r²SCAN gives a complex of a substitutional P impurity at the Ge site and a substitutional N impurity at the O site in α-quartz GeO2 (No. 152) (charge 0, C1 symmetry, local vibrational mode: the 5th highest of 7, in a phonon gap) (remark: its lab check passed, but had no case like this) a harmonic ¹⁴N → ¹⁵N isotope shift for the defect N atom of -1.8 1/cm and a ¹⁶O → ¹⁸O isotope shift of the harmonic frequency for an O atom 1.58 Å from the defect P atom of -8.7 1/cm. RPBE//rev-vdW-DF2 predicts that atomic F coadsorbed with a pre-existing C adlayer (8.6 atoms nm⁻²) on Al-terminated Al3Ta(110) (supercell area of 1.4 nm²) (remark: the same calculation in rev-vdW-DF2 missed its lab check on clean surfaces; the surface itself rearranges; the layer rearranges into a lower form than its reference; an adsorbed state may be short-lived; the layer has a lower arrangement that the search missed; may include a further rebuilding of the surface) has an energy of adsorption (negative = exothermic) of -6.12 eV. r²SCAN predicts that Fe on In's site at the P core of the 90° Shockley partial in InP (F-43m) (Burgers vector 1/6⟨112⟩, line along ⟨110⟩, glide plane (111), core structure: glide set, with the double-period reconstruction, one defect per 16.7 Å of line) (remark: this method missed its lab check in Si; includes the potential of a charged line, which depends on the cell) has a binding energy to the dislocation in charge state -1 (positive = attractive) of 0.52 eV. r2SCAN with semicore states gives an O atom (bonded to 3 Ga at 1.80 to 1.88 Å) in a-GaZnO (Ga:Zn = 5:1) (defect-free, melt-quenched sample 4) (remark: such values missed their lab check; a learned potential made the glass) a ¹⁷O quadrupole coupling C_Q (eQV_zz/h) of 4.64 MHz. HISS predicts that a substitutional Ag impurity at the Zr site in monoclinic ZrO2 (N↑ − N↓ equivalent to 0 μB at q = +1 and 1 μB at q = 0) (remark: the same atoms are lower as another defect; the spin is unsure; one charge is never the lowest (negative U); one vibration describes it poorly; such values missed their lab check) has an effective vibrational quantum ħΩ at charge +1 along the generalized coordinate Q between charge states +1 and 0 of 95 meV, a Huang–Rhys factor on the q = 0 potential energy surface, starting from the q = +1 structure of 37 and an effective vibrational quantum ħΩ at charge 0 along the generalized coordinate Q between charge states +1 and 0 of 32 meV. RPBE//rev-vdW-DF2 predicts that the reaction ZrCl4* + AlI2* → AlClI2* + ZrCl3* on Al-terminated D023-ZrAl3(110) (remark: close to its periodic image, so may depend on the cell's size) has an activation barrier with respect to the separately adsorbed reactants of 1.19 eV. r2SCAN ΔSCF predicts that a complex of a P vacancy and a substitutional N impurity at the P site in zinc-blende GaP (No. 216) (charge +3, atom: Ga with 1 N at 1.95 Å and 2 P at 2.34 Å, 2.0 Å from the defect) (remark: such values missed their lab check, which had only other elements; one k-point can split like atoms by about 0.3 eV) has a Ga 2p core-level shift relative to the perfect crystal of 1.68 eV, an initial-state component of the gallium 2p XPS chemical shift, referenced to the defect-free host of 1.56 eV and a final-state relaxation contribution to the Ga 2p BE shift from the perfect-lattice value of 0.12 eV. TASK gives nitrogen on the oxygen site with added hydrogen near the interface of a-HfO2 on a-InGa3Zn2O8 (within non-crystalline InGa3Zn2O8, 2.3 Å from interface no. 1) (remark: one site in one model; shallow levels aren't counted; the passivant doesn't stay bonded at the defect; includes a wider rearrangement of the stack; a more oxidized form may be more stable; its depth differs with its charge) a preferred charge state for a Fermi level at the valence band top of amorphous InGa3Zn2O8 of 6 e and a thermodynamically stable charge state for E_F at the a-InGa3Zn2O8 CBM of 0.00 e. rev-vdW-DF2 gives the reaction Ru(chd)(CO)3* → Ru(CO)3* + chd* on Ru(10-15) precovered with 5.9 NH per nm² (1.69 nm² cell, chd: 1,3-cyclohexadiene) (remark: the layer rearranges into a higher form than its reference, and a lower one may exist; the search may have missed a lower arrangement of the layer; DFT didn't follow the whole path) a Ru-C bond length in the transition state (breaking bond) of 2.62 Å, a magnitude of the imaginary frequency at the transition state in the rigid-slab approximation of 37 1/cm, a Bader charge on the adsorbate in the transition state (net) of -1.21 e and a zero-point energy correction to the forward activation energy of -0.09 eV. HISS gives near-interfacial oxygen vacancy in the SiO2/GaN(1-100) system (0.7 Å into the amorphous SiO2 from interface 1, total charge 0, reaction: the O vacancy + H2 → 2 H on its cations) (remark: one path at one site in one model; an end point may not be fully relaxed; the path dips below its start; not checked against measurements) an energy change from the isolated neutral site and gaseous H2 to the initial state of 0.33 eV. LAK on r2SCAN geometries gives a metal with a share of the trapped electrons at an O vacancy holding one H (charge -1; with two electrons trapped on metals) in low-density a-InGaZnO4 model with ρ = 5.24 g·cm⁻³ (remark: such values missed their lab check; a learned potential made the glass; some sites may ionize in a larger cell; most sites are probably less stable than at charge +1) an absolute ⁶⁷Zn C_Q (mean of 11 sites where that metal is Zn) of 21.6 MHz, a lowest absolute value of C_Q(⁶⁷Zn) across 11 Zn-occupied sites of 9.1 MHz, a ⁶⁷Zn NMR quadrupolar coupling magnitude abs(C_Q), highest of 11 Zn sites of 47.0 MHz, a variability (1 SD) in the magnitude of the ⁶⁷Zn QCC (C_Q) across 11 Zn-occupied sites of 11.2 MHz, a ⁶⁷Zn quadrupole coupling constant magnitude C_Q averaged over the 3 sites where the ⁶⁷Zn bonds to 2 O and 1 H of 27.0 MHz and a mean absolute value of C_Q(Zn-67) over the 7 sites bonded to 3 O of 15.7 MHz. r2SCAN+rVV10 predicts that a shorted MFM stack of RuAl(110)/o-Hf0.5Zr0.5O2(001) (Pca21)/RuAl(110) (8 cation planes, ordered alloy, strained CsCl-type RuAl (film lattice), abrupt monodomain, P vs cubic fluorite, +1/2 O per outermost cation at the top interface, P toward the top interface) (remark: not checked against measurements) has an out-of-plane electric field E_z inside the film (negative if antiparallel to P) of 0.2 MV/cm. HSE gives oxygen interstitial close to the amorphous Al2O3/amorphous In3GaZn2O8 interface (2.2 Å into the amorphous Al2O3 layer from interface #1, charge-+2 geometry bonded to 1 Al + 1 In + 1 O, charge--2 geometry bonded to 2 Al + 1 In) (remark: one site in one model; the defect moves or rebonds away from this site; not converged with the cell's size; its depth differs with its charge; this method missed its lab check) an effective correlation energy U (negative for negative-U behavior), charge state -1 of 0.05 eV. r2SCAN+rVV10 on rev-vdW-DF2 geometries predicts that an ordered monolayer of the carboxylic acid C12H24O2 (R-COOH → RCOO* + ½ H2, R = undecyl) on clean silver (111) surface (3.97 molecules/nm², 2 per cell) (remark: not checked against measurements) has an energy of reaction per attached molecule starting from the unfunctionalised substrate and the gas (negative if downhill) of -1.30 eV and a bare-surface work function Φ_0 of 4.53 eV. ωB97M(2) with measured sublimation enthalpies and rev-vdW-DF2's formation energy of the solid gives the reaction 5 MoCl4(g) + 29/3 SiH3N(CH3)2(g) → Mo5Si3(s) + 20/3 SiHCl3(g) + 29/3 CH3NCH2(g) + 16 H2(g) (remark: the same calculation in ωB97M-V missed its lab check) a Δ_rH(298 K) of -7.63 eV. r²SCAN gives a substitutional S impurity at the O site in β-Ga2O3 (O sublattice position coordinated by 3 Ga atoms, mean separation 1.91 Å, total spin magnetization 0 μB (charge state +2), 1 μB (charge state +1)) (remark: one charge is never the lowest (negative U); one vibration describes it poorly; the host also self-traps holes; such barriers missed their lab check, and real ones can be far lower) a classical h⁺ capture barrier (CCD curve crossing, q_initial = +1) of 0.41 eV. non-spin-polarized r2SCAN+rVV10//rev-vdW-DF2 in VASP gives the reaction AlH(CH3)* → Al(CH3)* + H* on θ-CuAl2(101) (remark: the same calculation in rev-vdW-DF2 missed its lab check; these minima needn't be the lowest) a forward barrier height from the neighboring reactant-side minimum to the saddle point of 0.156 eV and a reverse E_a from the product-side minimum next to the TS of 0.482 eV. r2SCAN+rVV10//rev-vdW-DF2 predicts that CHCHCCCHCHC adsorbed on the Ir(100) surface (remark: the same calculation in rev-vdW-DF2 missed its lab check) has an E_f (vs. CH4(g), H2(g)) of 6.35 eV. r2SCAN ΔSCF predicts that an O atom (of a hydroxyl; neighbours Ga at 1.96 Å (which has 6 O), Zn at 2.01 Å (4 O), Ga at 2.13 Å (5 O); H at 0.983 Å; 0.98 Å from the defect) at interstitial H (charge -1; as a hydroxyl; nearest metals Zn at 2.4 Å, Ga at 2.4 Å, Ga at 2.4 Å, Ga at 2.5 Å and Ga at 2.7 Å) in amorphous In-Ga-Zn oxide (In:Ga:Zn = 1:4:1) (remark: a learned potential made the glass; metals trap two of the electrons, and in HSE06 such forms are almost never as stable as charge +1; includes a lasting rearrangement of the glass; without the cell's charged background, about 0.2 eV higher per unit of positive charge) has a core-electron binding energy shift ΔCEBE of O 1s from the O mean in the defect-free film of 0.77 eV. optB88-vdW on rev-vdW-DF2 geometries predicts that an ordered monolayer of the thiol C6HF5S (R-SH → RS* + H*, R = pentafluorophenyl, H* on a surface anion) on clean rutile TiO2(110) slab (2.61 molecules/nm², 1 per cell) (remark: this kind of calculation missed its lab check; sensitive to the slab's thickness; such changes were mostly too negative) has a ΔΦ (vacuum level shift, no band bending) of 0.42 eV. r²SCAN gives a free-standing 0.82 nm diameter [0001] nanowire of Al3Ir (P63/mmc) (27 atoms per repeat, as Al20Ir7) (remark: not checked against measurements; partly reconstructed from the ideal cut) an E − E_bulk per atom (0 K, μ of excess atoms set to that of metallic Ir) of 0.760 eV atom⁻¹ and a nominal-area surface energy γ (0 K, excess atoms at the chemical potential of bulk Ir metal) of 1.64 J m⁻². r2SCAN on r2SCAN+rVV10 geometries predicts that a C atom (bonded to 2 O and C) of intact adsorbed EtCOOH on monoclinic HfO2(-111) fluorinated to 18.3 F atoms/nm² (coverage = 0.76/nm2) (remark: the surface is metastable, as it has a lower form; a bond of the surface opens; less sure, as electrons probably drifted into a level that the hole pulls down) has a C Bader charge (core-hole state, incl. hole charge) of 0.50 e and an adsorbate Bader electron gain in the core-hole state (overstates charge transfer) of 0.15. r2SCAN+rVV10 predicts that the SnS-type monolayer Pb2SSe with Pb and S in the upper half and Pb and Se in the lower half (diagonal polar variant, own equilibrium lattice constants) (remark: not checked against measurements) has an energy relative to the polar phase of 0.56 meV per 4-atom cell. LAK on r2SCAN geometries gives an In atom (bonded to 6 O at 2.13 to 2.32 Å) in amorphous-phase In2O3 (defect-free, melt-quenched sample 6) (remark: such values missed their lab check, which had only other elements; a learned potential made the glass) a ¹¹⁵In nuclear quadrupole coupling constant (C_Q) of 97 MHz.